Computed values

With PBEsol, we obtain for a (10-10)-oriented wurtzite CdO surface (d_slab = 15.7 Å) a nearest-neighbor distance averaged over all atoms of 2.146 Å, a z_max − z_min of the slab's atomic positions of 13.64 Å and a smallest interatomic separation of 2.077 Å. With PBE, we obtain for a (0001)-oriented Ru surface (d_slab = 6.4 Å) a nearest-neighbor distance averaged over all atoms of 2.600 Å, a z_max − z_min of the slab's atomic positions of 4.142 Å and a smallest interatomic separation of 2.600 Å.